compound & symmetry & system & method & computed band gap [eV] \\
\hline
InAl3As3P & P3m1 & - & BEEF-vdW & 0.89 \\
Ba2Pd2TeSe & C2/m & - & GAM & 0.00 \\
AgGaSeTe & Cc, no. 9 & at 3 GPa & r2SCAN & 0.93 \\
YHfNO2 & I212121, no. 24 & - & r2SCAN & 2.92 \\
In3AlP2Sb2 & Pmm2, no. 25 & on the lattice of In3AlAs2Sb2 & r2SCAN & 0.24 \\
InAl5N6 & P31m, no. 157 & - & HSE06 & 4.39 \\
CsBrF2 & Pnnm, no. 58 & +0.5% biaxial strain in the (010) plane & evGW0@r2SCAN & 8.16 \\
Li5HF4 & R-3m & - & LDA & 4.99 \\